Simulation summary

Calculations on the (100) surface of TaNbPd (P4/nmm) (4.9 Å film) with HSEsol+SOC (remark: doubtful: it includes the strain energy of another functional's geometry) yield a surface formation energy of 2.81 J/m².